Simulation summary

When ordered In0.5Ga0.5As in #59 is calculated with DFT-r2SCAN, the computed band gap is 0.00 eV. As measured, In0.5Ga0.5As (alloy) has a band gap of 0.8 eV (polycrystal, 100 K, direct, n = 5e16 to 2.5e18 cm-3, photoconductivity). When a 2D form of PtSe3TeZr (in-plane strain: -2%, biaxial) is calculated with DFT-PBEsol, the computed band gap is 0.00 eV. When Hf2NbO10Zr2 in #166 is calculated with DFT-PBEsol, the computed band gap is 0.00 eV. When CO4Si in #65 (under an applied pressure of 15 GPa) is calculated with DFT (LDA) (remark: doubtful), the computed band gap is 2.11 eV. We ran PW91 on Heusler ScCu2In in Fm-3m and found that its computed band gap is 0.00 eV. When 4H-ZnS in P63mc (+3% biaxial strain in the (0001) plane) is calculated with HSE06@PBE, the computed band gap is 3.02 eV. Measurements on unstrained ZnS (4H, P63mc) find a band gap of 3.85 eV. We ran r2SCAN+rVV10 on In4Al2As3Sb3 in C2 and found that its computed band gap is 0.57 eV. When AlBi2FeO6 in #12 is calculated with HSE03, the computed band gap is 0.00 eV. We ran GW (G₀W₀@PBE) on HfS2Se2Sn in #156 (uniaxial [11-20] strain of -2.25%, laterally clamped) and found that its computed band gap is 1.18 eV. We ran HSE06@PBE on NaCl-type OSr (under an applied pressure of 6 GPa) and found that its computed band gap is 5.01 eV. Measurements on OSr (Fm-3m) at ambient pressure find a band gap of 6.0 eV. When ordered Al2Hf0.5Ti0.5O5 in #38 ((001) biaxial strain, ε = -1.2%) is calculated with LAK, the computed band gap is 3.78 eV. We ran DFT-PBE on Al2LaS6Y in #155 (+2.4% (0001) biaxial strain, out-of-plane dimension fixed) and found that its computed band gap is 1.33 eV. When half-Heusler BiMgNi (under an applied pressure of 3 GPa) is calculated with DFT-r2SCAN, the computed band gap is 0.00 eV. When Li5PS4Cl2 in Amm2 is calculated with DFT-r2SCAN, the computed band gap is 3.16 eV. When ordered In0.25Ga0.75Se0.625S0.375 in #156 (uniaxially strained by +1.6% along [11-20]) is calculated with r2SCAN+D3(BJ), the computed band gap is 1.06 eV. When MnSn2 in #140 is calculated with revPBE, the computed band gap is 0.00 eV.